{"compound": "B2 NiMn", "space_group": "#221", "system": "W_Mn, 12.5% W", "method": "r2SCAN+SOC", "DOS near EF (about ±0.4 eV) [states/eV per atom]": 0.687, "net magnetic moment of the simulation cell (spin only) [μB]": 34.03, "largest local magnetic moment (spin contribution) [μB]": 3.895, "maximum on-site orbital magnetic moment (absolute value) [μB]": 0.103}
{"compound": "HfTi3C2", "space_group": "#194", "method": "DFT-PBEsol", "DOS near EF (about ±0.4 eV) [states/eV per atom]": 0.619}
{"compound": "(010)-oriented SrCoTeO5 surface", "space_group": "#15", "system": "9.4 Å film", "method": "DFT-PBEsol", "surface energy per unit area [J/m2]": 1.42}
{"compound": "(11-20)-oriented CaCuSb surface", "space_group": "#194", "system": "8.8 Å film", "method": "DFT-r2SCAN", "electron affinity [eV]": 3.03}
{"compound": "(100)-oriented CeRuSi3 surface", "space_group": "#107", "system": "6.2 Å film", "method": "DFT-r2SCAN", "work function φ [eV]": 4.10}
{"compound": "trinickel phosphide", "space_group": "#1", "system": "O_P, 1 in 8", "method": "DFT-r2SCAN", "cell parameter a [Å]": 4.322, "cell length b [Å]": 6.605, "cell parameter along the c axis [Å]": 6.626, "average distance from the dopant site to its 9 nearest neighbors [Å]": 2.363, "relative change in volume per atom [%]": -0.485}
{"compound": "(11-20)-oriented dicalcium nitride hydride surface", "space_group": "#166", "system": "7.1 Å film", "method": "r2SCAN+rVV10", "valence band maximum below the vacuum level [eV]": 2.96}
{"compound": "ZrPt2Se5Te", "space_group": "#8", "system": "2D form, 3 layers", "method": "optB88-vdW", "conduction-band effective mass [m_e]": 0.71}
{"compound": "HfTi2TaN4", "space_group": "#25", "method": "mBEEF", "DOS near EF (about ±0.4 eV) [states/eV per atom]": 0.400}
{"compound": "Y2Sc3AlN6", "space_group": "#5", "system": "Ga_Sc (site 2 of 3), 1 in 9", "method": "DFT-PBEsol", "calculated max. energy gap near EF [eV]": 0.520, "calculated HOMO-LUMO energy gap ΔEHL [eV]": 0.520}
{"compound": "InGa3N2As2", "space_group": "#35", "system": "O_N, 1 in 8", "method": "MS1", "DOS near EF (about ±0.4 eV) [states/eV per atom]": 0.090}
{"compound": "D024 TiPt3", "method": "DFT-PBEsol", "DOS near EF (about ±0.4 eV) [states/eV per atom]": 0.557}
{"compound": "Ba2LaRuO6", "space_group": "#148", "system": "F_O, 1 in 18", "method": "DFT-PBEsol", "remark": "not the ground state", "energy of substitution [eV]": -1.32}
{"compound": "(110)-oriented Hf2MnIr surface", "space_group": "#123", "system": "11.2 Å film", "method": "DFT (LDA)", "DOS near EF (about ±0.2 eV) [states/eV per atom]": 0.645, "near-EF spin polarization [%]": -34.65, "largest local magnetic moment (spin contribution) [μB]": 2.869}
{"compound": "(10-10)-oriented HfCrP surface", "space_group": "#189", "system": "17.0 Å film", "method": "DFT-r2SCAN", "DOS near EF (about ±0.2 eV) [states/eV per atom]": 0.443, "near-EF spin polarization [%]": -40.42, "largest local magnetic moment (spin contribution) [μB]": 2.851}
{"compound": "(10-11)-oriented hcp aluminium surface", "space_group": "#194", "system": "19.6 Å film", "method": "EAM (force field)", "surface energy per unit area [J/m2]": 0.90, "expt.": "Al (Fm-3m): mean surface energy 1.08 J/m² (solid at melting point)"}
{"compound": "(001)-oriented RbCuTe3 surface", "space_group": "#15", "system": "15.4 Å film", "method": "DFT-r2SCAN", "surface energy per unit area [J/m2]": 0.25}
{"compound": "CaRuCoSi2", "space_group": "#119", "system": "neutral Co_i, 25-atom cell, from the pure elements", "method": "AM05", "remark": "doubtful: it includes the strain energy of another functional's geometry", "energy of formation [eV]": 1.44}
{"compound": "(010)-oriented In4PAs3 surface", "space_group": "#8", "system": "10.7 Å film", "method": "rMS-RPBEl", "remark": "doubtful: it includes the strain energy of another functional's geometry", "surface energy per unit area [J/m2]": 0.43}
{"compound": "InSb2Se", "space_group": "P-1", "system": "(010) surface, 7.0 Å film", "method": "MS-PBEl", "remark": "doubtful: it includes the strain energy of another functional's geometry", "surface energy per unit area [J/m2]": 0.01}
{"compound": "Ba2Sr2S3O", "space_group": "#139", "method": "DFT-r2SCAN", "compression modulus [GPa]": 51}
{"compound": "Si6GeSn5", "space_group": "#8", "system": "neutral Ge_Si (site 3 of 6), 36-atom cell", "method": "DFT-PBEsol", "DOS near EF (about ±0.4 eV) [states/eV per atom]": 0.133}
{"compound": "HfCrAl4", "space_group": "#51", "method": "DFT-HSE06", "DOS near EF (about ±0.4 eV) [states/eV per atom]": 0.339, "near-EF spin polarization [%]": -27.71, "largest local magnetic moment (spin contribution) [μB]": 2.534}
{"compound": "(110)-oriented Hf2TaNi surface", "space_group": "#123", "system": "13.2 Å film", "method": "DFT-r2SCAN", "average nearest-neighbour interatomic distance [Å]": 2.689, "vertical distance between the film's topmost and bottommost nuclei [Å]": 11.04, "shortest interatomic distance [Å]": 2.578}
{"compound": "MgHgZn2Te4", "space_group": "#156", "method": "DFT (LDA)", "remark": "doubtful: the gap is so narrow that the bands may be inverted", "reciprocal of the direction-averaged inverse hole effective mass [m_e]": 0.105}
{"compound": "(001)-oriented Sc2NO surface", "space_group": "#15", "system": "11.1 Å film", "method": "r2SCAN+D3(BJ)", "work function φ [eV]": 1.63}
{"compound": "(100)-oriented WMoC2 surface", "space_group": "#44", "system": "5.8 Å film", "method": "DFT-HSE06", "DOS near EF (about ±0.2 eV) [states/eV per atom]": 0.424}
{"compound": "Ag4Cu", "system": "(001) surface slab, about 9 Å thick ({111} on the underlying cubic axes), with Li for the outermost Ag", "method": "DFT-PBEsol", "work function φ [eV]": 3.60}
{"compound": "zinc-blende AlP", "space_group": "F-43m", "method": "AFQMC", "compression modulus [GPa]": 93, "expt.": "bulk modulus 95 GPa"}
{"compound": "1T-titanium(IV) selenide", "method": "TPSS", "DOS near EF (about ±0.4 eV) [states/eV per atom]": 0.338}
{"compound": "Zr2NbSe6", "system": "Te_Se (next to 1 Nb and 2 Zr) in a sheet, 1 in 18", "method": "DFT-r2SCAN", "DOS near EF (about ±0.4 eV) [states/eV per atom]": 0.433}
{"compound": "SnWMoS6", "space_group": "#8", "method": "r2SCAN+D3(BJ)", "remark": "doubtful", "conduction-band effective mass [m_e]": 1.04}